Q: What does TPSS give for B2 NiAl in Pm-3m, #221 (in the IrAl lattice)?
A: The net magnetic moment is 0.00 μB/atom.